Within ωB97M-V/SMD//B3LYP-D4, aqueous Al-O scission with HCl as the etching species (Al(OH)F(H2O)-OAl(OH)2(H2O) cluster for Al2O3) (3 further explicit waters, etchant at 1 mol/L, its parts already together, a path on which the metal first binds the new group) (remark: this method missed its lab check; includes the metal's uptake of water; the metal may hold too few waters; forms with a further bridge, which can be much lower, were left out) is found to have an electronic energy change on forming the reactant complex from the isolated reactants of -147.7 kJ/mol, a TS1 electronic energy relative to the free reactants (Al-Cl bond forms) of -93.1 kJ/mol, an Eel(intermediate) − Eel(separated reactants) with the bond intact and a new non-H2O ligand on the metal of -129.5 kJ/mol, a second-step (Al–O bond scission) transition-state electronic energy relative to the reactants at infinite separation of -74.2 kJ/mol and a ΔE_elec of the product complex vs. separated reactants of -108.5 kJ/mol. Within HSE06 on r2SCAN geometries, an O atom (bonded to 3 In and 1 Ga at 1.88 to 2.41 Å) in amorphous In-Ga-Zn-O (In:Ga:Zn = 4:1:1) (defect-free, quenched sample 1) (remark: such values missed their lab check; a learned potential made the glass) is found to have a ¹⁷O NMR quadrupolar coupling parameter C_Q of -3.45 MHz. Interstitial C in alpha-quartz SiO2 (P3221) (charge +1, spin 1/2, about C1 symmetry, nucleus: O with 2 Si at 1.58 to 1.63 Å, 3.57 Å from the atom with the most spin) was studied in r2SCAN on HSE06 geometries (remark: a lower, rearranged state exists), where its e²qQ/h for ¹⁷O equals -4.98 MHz and its atomic spin population (Voronoi partitioning) equals 0.028 electrons. Pt(111) with adsorbed N2H4 was studied in r2SCAN+rVV10//rev-vdW-DF2 (remark: the same calculation in rev-vdW-DF2 missed its lab check), where its adsorption energy ΔE_ads (exothermic negative) equals -1.74 eV and its formation energy referenced to gas-phase NH3 and H2 equals 0.30 eV. Within DFT-HSE06, the point defect Hf_{In} in zinc-blende InAs (F-43m, #216) (charge +1) is found to have a Hf-As bond length (4 nearest As atoms) of 2.60 Å and a radial force constant kr between Hf and each of its 4 nearest As neighbours of 7.3 eV/Å². Within r2SCAN+rVV10, wurtzite Ga0.75Sc0.25N containing 16.7 at.% boron relative to total cations (stress-free, one quasi-random Ga28Sc12B8N48 cell, lowest unconstrained path found for polarization reversal in 48 formula units) (remark: not checked against measurements) is found to have a transition-state energy for polarization switching, relative to the initial polar state of 36.1 meV per formula unit. A Ga atom (with a share of the trapped electrons; neighbours O at 1.89, 1.93 and 1.96 Å; nearest metal In at 2.77 Å; 1.69 Å from the defect) at an O vacancy holding one H (charge -1; as H on metal; the missing O was bonded to 3 In and 1 Ga; nearest metals Ga at 1.7 Å, In at 1.8 Å, In at 2.5 Å, Ga at 3.6 Å and Ga at 3.7 Å) in amorphous In-Ga oxide (In:Ga = 1:1) was studied in LAK on r2SCAN geometries (remark: such values missed their lab check; a learned potential made the glass; metals trap two of the electrons, and in HSE06 such forms are almost never as stable as charge +1), where its gallium-71 quadrupolar coupling C_Q equals -28.1 MHz and its quadrupole asymmetry parameter η equals 0.11. Within r2SCAN with half a core hole, an O atom (neighbours Ga at 1.83 Å (which has 5 O), In at 2.10 Å (5 O), In at 2.16 Å (4 O); 3.34 Å from the defect) at an O vacancy (charge 0; the missing O was bonded to 3 In and 1 Zn; nearest metals In at 1.7 Å, In at 1.8 Å, In at 2.7 Å, Zn at 2.7 Å and In at 3.6 Å) in amorphous In-Ga-Zn-O (In:Ga:Zn = 5:1:3) (remark: such values missed their lab check; a learned potential made the glass) is found to have an O K-edge XANES onset shift (same atom, with defect minus without) of -0.47 eV and a shift of the intensity-weighted mean energy of the O K-edge absorption vs. the same atom with the defect absent of -0.04 eV. Within DFT-r2SCAN, an O atom (bonded to 3 In and 1 Ga at 1.88 to 2.32 Å) in a-InGaZnO4 model prepared by cooling at 270 K/ps (defect-free, quenched sample 8) (remark: such values missed their lab check; a learned potential made the glass; the sign means little, as η is near 1) is found to have a ¹⁷O NMR quadrupolar coupling parameter C_Q of -1.97 MHz and a quadrupole asymmetry parameter η of 0.96. IrCl adsorbed on Ir(111) with a precoverage of 7.8 CO nm⁻² (1.03 nm² cell) was studied in optB88-vdW//rev-vdW-DF2 (remark: the same calculation in rev-vdW-DF2 missed its lab check on clean surfaces; the layer rearranges into a higher form than its reference, and a lower one may exist), where its formation energy, ΔE_form, using solid Ir, HCl gas and H2 gas as references equals 0.55 eV and its weakening of adsorption relative to the clean surface (positive if weaker) equals 0.65 eV. ZrCl4 adsorbed on Si(100)-(2×1), with one H on each dimer atom (coverage 0.85 per nm², intact) was studied in RPA+rSE@PBEsol//r2SCAN+rVV10 (remark: not checked against measurements), where its adsorbate binding energy Eb (more negative = stronger binding) equals -0.56 eV. gamma-ZrH (P42/mmc) (r2SCAN structure) was studied in LAK, where its average Fermi velocity equals 4.62 ×10⁵ m/s. Within rev-vdW-DF2, the surface reaction CH2NH2_ads → CH2NH_ads + H_ads on CoSi(100), Co/Si termination is found to have a N–H distance in the transition state, breaking bond of 1.52 Å, a modulus of the imaginary harmonic frequency of the transition structure on a rigid slab of 981 1/cm, a net Bader charge of the adsorbate at the transition state of -0.69 e and a ΔZPE‡ (forward) of -0.28 eV. Within B2GP-PLYP-D3(BJ)//ωB97X-D3(BJ), the gas-phase dissociative ionization e⁻ + MoF2Cl → MoFCl⁺ + F + 2 e⁻ (remark: not checked against measurements) is found to have a thermodynamic threshold (T = 0 K) of 14.00 eV. Within r2SCAN+rVV10, an unsupported 5-cation-layer (111) slab cleaved from ferroelectric o-Hf0.5Zr0.5O2 (Pca21) (polar axis c, Hf and Zr in alternate planes, at +1.5% biaxial strain, bare) (remark: not checked against measurements) is found to have an average Bader charge on the cations of cation plane 1, counting from the surface with positive polarization charge of 2.63 e, an average Bader charge on the cations of cation plane 2, counting from the surface with positive polarization charge of 2.67 e, an average Bader charge on the cations of cation plane 3, counting from the surface with positive polarization charge of 2.67 e, an average Bader charge on the cations of cation plane 4, counting from the surface with positive polarization charge of 2.68 e and an average Bader charge on the cations of cation plane 5, counting from the surface with positive polarization charge of 2.65 e. HfO2, polar orthorhombic phase (Pca21) ((111) film at +2% biaxial strain, lowest unconstrained path found for polarization reversal in 32 formula units) was studied in HSE06 on r2SCAN+rVV10 geometries (remark: not checked against measurements; the saddle is unconfirmed; may be too low), where its transition-state energy for polarization switching, relative to the initial polar state equals 36.6 meV per formula unit. Within RPBE, As on the Si sublattice at the coincidence-site interface of B20 CoSi(001) and O-terminated α-quartz SiO2(0001) (one solute atom per 1.54 nm², matched at 8:7 surface cells, rotated by 0°, SiO2 strained by 2.9% and 1.8%) (remark: the same calculation in r2SCAN missed its lab check; an idealized interface, with no sites tried inside the SiO2; the partner has distorted; the host has moments that may be an artifact; the interface was relaxed in a higher electronic state; the conductor would break within itself first; the fracture surfaces are metastable; the bare oxygen-rich face may have a lower form) is found to have a ΔW_sep per solute atom (Rice-Wang), solute on the CoSi fracture surface, negative for embrittlement of -1.27 eV. Within r2SCAN+rVV10//rev-vdW-DF2, the reaction Co(Cp)* → Co* + (Cp)* on Co(0001) (remark: the same calculation in rev-vdW-DF2 missed its lab check; the saddle has no imaginary mode on a rigid slab) is found to have an activation barrier relative to the adsorbed reactant of 0.55 eV. Within one-shot HSE06 on r2SCAN+rVV10 orbitals and geometries, a freestanding HfO2 membrane with (-111) faces and 6 cation layers, derived from the monoclinic P21/c polymorph (bare, doped with 2 Nd for Hf and 1 O vacancy per 44 Å² cell, dopants in the outermost cation layer) (remark: not checked against measurements) is found to have a solution energy (taking up hexagonal Nd2O3 and giving off monoclinic HfO2) of -0.554 eV per Nd. Within r2SCAN+rVV10, the reaction 1/2 O2(g) → O(surface) on Cu(111) slab, initially bare, with O surface coverage of 9.1 atoms per square nanometre (0.66 nm² cell) (remark: this method missed its lab check; a rebuilt layer, which a real surface needn't reach) is found to have an average reaction energy from zero to this coverage of -1.70 eV and a mean energy of reaction for raising the coverage from 6.1 per nm² to this value of -1.55 eV. Within r2SCAN+rVV10, a C atom (bonded to O and Cr, and to 2 Ru and Al of the surface; one of 4 alike) of intact adsorbed Cr(CO)6 on bare RuAl(110) (coverage 1.00 per nm²) (remark: at best metastable, as a reacted form is lower) is found to have a bond length d(C-O) of 1.23 Å, a bond length d(C-Cr) of 2.07 Å, a min. C-Ru bond length (to surface) of 2.13 Å, a largest C(adsorbate)–Ru(surface) bond distance of 2.22 Å, a C–Al(surf) bond length of 2.23 Å and a vertical distance above the highest heavy atom of the adsorbate-free surface of 1.6 Å. Within ωB97M-V//ωB97X-D3(BJ), the gas-phase dissociative ionization e⁻ + SiH(NMe2)2 → SiH(NMe2)⁺ + NMe2 + 2 e⁻ (remark: not checked against measurements) is found to have a thermodynamic threshold (T = 0 K) of 10.17 eV. the SnOI + I⁻ channel of DEA to gaseous SnOI2 was studied in PBE0-D3(BJ)//ωB97X-D3(BJ) (remark: not checked against measurements), where its thermodynamic threshold (T = 0 K) equals -1.17 eV. Within ωB97M-V//ωB97X-D3(BJ), the gas-phase dissociation SbCl2(SMe)⁻ → SbCl(SMe)⁻ + Cl (remark: not checked against measurements) is found to have a ΔE of dissociation at 0 K of 3.21 eV. interstitial H near the interface of HfO2/SiO2 on Si(110) (2.7 Å into the amorphous SiO2 from interface 3, the second interface of SiO2 with HfO2, bonded to 1 O at charge +1, bonded to 2 Hf at charge -1) was studied in HISS (remark: one site in one model; its depth differs with its charge; the same calculation in HSE06 missed its lab check), where its thermodynamic charge-state transition energy (+1/-1) from the top of the silicon valence band equals 1.16 eV. The reaction Mo(CO)6 → Mo(CO)5* + CO at a full inhibitor layer of benzotriazole (bound by benzotriazole + NH2* → C6H4N3* + NH3; 3.4 per nm²) on amorphous Si3N4 surface with 4.3 NH2 nm⁻² and 4.3 NH nm⁻² (1.16 nm² cell) was studied in ωB97M-V//r2SCAN+rVV10 (remark: not checked against measurements; its edge-sharing tetrahedra may be unusually reactive; one patch of a glass that a learned potential made; the slab has a lower form), where its reaction energy from the separated reactants to the adsorbed products equals 0.84 eV and its ΔE, separated reactants → separated products equals 0.95 eV. Si–N bond cleavage by aqueous OH⁻ in the silicon nitride cluster model Si(OH)3-NH2 (3 further explicit waters, etchant at 1 mol/L, associative path) was studied in ωB97M-V/C-PCM//B3LYP-D4 (remark: this method missed its lab check), where its G_rel of the reactant complex (RC) at 25 °C, with the infinitely separated reactants set to zero equals -6.5 kJ/mol, its ΔG of TS1 for Si-O bond formation at 25 °C with respect to the separate reactants equals 43.4 kJ/mol, its ΔG(INT1, adduct) at 25 °C relative to separated reactants equals 16.7 kJ/mol, its Gibbs free energy of the second transition state (H transfer) relative to the separated reactants at 25 °C equals 30.7 kJ/mol, its G_rel of intermediate 2 (adduct, 25 °C, reference: reactants at infinite separation) equals 3.7 kJ/mol and its Gibbs free energy change at 25 °C from the isolated reactants to the third transition state (transfer of hydrogen) equals 15.5 kJ/mol. Within dielectric-dependent r2SCAN hybrid on r2SCAN geometries, the Frank partial of vacancy type in GaP (F-43m) (Burgers vector 1/3⟨111⟩, line along ⟨110⟩, fault plane (111), core structure: 5/7 ring, with every atom fourfold, dipole array with cores 16 Å apart) (remark: the same calculation in r2SCAN missed its lab check; the cell has little or no gap, so it may not be converged; an electronic state is unsure; the structures' cores lie at unlike spacings) is found to have a mean dislocation core energy difference from the lowest r2SCAN structure, averaged over Ga and P cores of 0.194 eV/Å. Within DFT-HSE06, Pb on In's site in free-standing monolayer InSe (remark: such sites, shapes and spins missed their lab check) is found to have a net spin magnetic moment (q = +1) of 0.0 μ_B, a d(Pb–Se) to the nearest neighbour at q = +1 of 2.72 Å, a Bader (QTAIM) charge of the Pb atom, q = +1 of 0.67 e, a net spin magnetic moment (q = 0) of 1 μ_B, a d(Pb–Se) to the nearest neighbour at q = 0 of 2.81 Å and a Bader (QTAIM) charge of the Pb atom, q = 0 of 0.69 e. The reaction CuBr* + Cl* + HBr(g) → CuBr2* + HCl(g) at a top Cu atom (originally bonded to 4 Cl) on CuCl2(001) (1.67 nm² cell) was studied in rev-vdW-DF2//r2SCAN+rVV10 (remark: not checked against measurements; a lower magnetic state may exist; its electronic state is in doubt), where its energy of reaction for ligand uptake equals -0.15 eV. a regular O atom near the interface of amorphous Al2O3 on ZnO(11-20) (1.3 Å into the amorphous Al2O3 from interface 2, total charge +1, reaction: O-H → H on another O, sought towards the channel's middle) was studied in DFT-r2SCAN (remark: one path at one site in one model; not checked against measurements), where its reverse reaction barrier equals 0.53 eV. Within HSE06 at r2SCAN's lattice, the (H_{i}–H_{i}) defect complex in zinc-blende SiGe (an ordered alloy, charge 0, C2v symmetry, local vibrational mode: the 3rd highest of 4, mainly a rattling of the whole H2 molecule) is found to have a harmonic vibrational frequency (64-site supercell, single k-point) of 743 1/cm.